DFT results

Calculations on YPd2Ga in Fm-3m with HISS yield a theoretical bandgap of 0.00 eV.
Calculations on tetragonal CuO in #131 (in the AgO lattice) with BEEF-vdW yield a product of resistivity and electron mean free path in the ab plane of 21.55 10⁻¹⁶ Ω m² and a c-axis resistivity–mean free path product of 11.38 10⁻¹⁶ Ω m².
Calculations on tetragonal AgInI4 in #82 with r²SCAN yield a min. optical phonon freq. at Γ (imag. as negative) of 27.42 cm-1.
Calculations on tetragonal MgHg4STe4 in #119 (at 1.5 GPa) with HISS+SOC yield an atomic volume of 31.2 A^3/atom.
Calculations on WAlSe4 in Cmmm with SCAN yield an atomic volume of 22.2 A^3/atom.
With rVV10, we obtain for rhombohedral Ca2AsPS6 in #146 (biaxially strained by -1% in the (0001) plane) a min. optical phonon freq. at Γ (imag. as negative) of 42.43 cm-1.
Calculations on cubic ScPdCuSn in #216 with HSE12s yield an atomic volume of 17.0 A^3/atom.
Calculations on monoclinic Ba2CN2BrI in #8 (at 6 GPa) with PBEsol (remark: without LO-TO splitting) yield a highest-frequency Γ mode without LO–TO splitting of 2039 cm-1.
With LC-ωPBE, we obtain for monoclinic B5P2AsBi2 in #5 (at 5 GPa) a theoretical E_g^dir of 6.311 eV.
With r2SCAN+D3(BJ), we obtain for In3GaSbAs3 in Amm2 (+3.6% biaxial strain in the (100) plane) an atomic volume of 29.6 A^3/atom.
Calculations on AlGaP2O8 in Cm (on the lattice of AlGaV2O8) with vdW-DF-cx+U yield a theoretical bandgap of 1.75 eV.
Calculations on cubic Zn6TiO8 in #225 with r²SCAN yield a theoretical bandgap of 2.12 eV.